Simulation summary

Task: estimate the RPBE//rev-vdW-DF2 result for the elementary step SiHCl₃* → SiHCl₂* + Cl* on the Co/Si-terminated CoSi(100) surface precovered by 1.3 iPr-amd nm⁻² (1.56 nm² cell, iPr-amd: N,N'-diisopropylacetamidinate) (remark: the saddle is mainly another motion than the bond's breaking).
Answer: reverse activation barrier from the separately adsorbed products 1.75 eV

Q: What does rev-vdW-DF2 give for the reaction SiH2Cl2* → SiHCl2* + H* on Si-terminated NbSi2(10-12) precovered with 7.8 CH3O per nm² (1.53 nm² cell) (remark: this method missed its lab check on clean surfaces' barriers; the surface itself rearranges; the saddle has no imaginary mode on a rigid slab; the layer rearranges into a higher form than its reference, and a lower one may exist)?
A: The reverse activation barrier from the separately adsorbed products is 0.66 eV.

Q: What does optB88-vdW//rev-vdW-DF2 give for the reaction HCOOH* → CHOH* + O* on Ru(0001) precovered with 5.9 Cl per nm² (1.02 nm² cell) (remark: the same calculation in rev-vdW-DF2 missed its lab check on clean surfaces' barriers; an adsorbed state may be short-lived)?
A: The reverse activation barrier from the separately adsorbed products is 0.93 eV.

Task: estimate the optB88-vdW//rev-vdW-DF2 result for the reaction SiH3CH3* → CH3* + SiH3* on Ru/Si-terminated CsCl-type RuSi(110) precovered with 14.4 Si per nm² (0.97 nm² cell) (remark: the same calculation in rev-vdW-DF2 missed its lab check on clean surfaces' barriers; the surface itself rearranges; the layer rearranges into a higher form than its reference, and a lower one may exist).
Answer: reverse activation barrier from the separately adsorbed products 2.62 eV

Task: estimate the RPBE//rev-vdW-DF2 result for the reaction Si3H8* → SiH3SiH2* + SiH3* on Si-terminated Mo3Si(110) precovered with 3.7 PF3 per nm² (1.35 nm² cell) (remark: the layer rearranges into a higher form than its reference, and a lower one may exist).
Answer: reverse activation barrier from the separately adsorbed products 1.84 eV, energy of the transition state relative to the gas-phase reactant 1.76 eV and energy of the transition state less that on the clean surface, both relative to the gas 2.31 eV

Task: estimate the RPBE//rev-vdW-DF2 result for HCOOH* → COOH* + H* on Mo(321) precovered with 10.8 F/nm² (slab cell with a surface area of 1.11 nm²) (remark: the layer rearranges into a higher form than its reference, and a lower one may exist).
Answer: reverse activation barrier from the separately adsorbed products 0.63 eV

Q: What does rev-vdW-DF2 give for the reaction NiCl₂* + H* -> NiCl* + HCl* on silicon-terminated NiSi₂(111) precovered with 7.8 H/nm² (slab cell with a surface area of 1.15 nm²) (remark: this method missed its lab check on clean surfaces' barriers; an adsorbed state may be short-lived; the layer rearranges into a higher form than its reference, and a lower one may exist)?
A: The reverse activation barrier from the separately adsorbed products is 0.80 eV.

Q: What does r2SCAN+rVV10//rev-vdW-DF2 give for the reaction Ir(cyclo[CCHCHCHCH])* → Ir* + cyclo[CCHCHCHCH]* on Si-terminated IrSi(011) (axes b < a < c) precovered with 15.3 Si per nm² (slab cell with a surface area of 1.57 nm²) (remark: the same calculation in rev-vdW-DF2 missed its lab check on clean surfaces' barriers; the surface itself rearranges; an adsorbed state may be short-lived; the saddle has no imaginary mode on a rigid slab; the layer is metastable)?
A: The reverse activation barrier from the separately adsorbed products is 1.54 eV.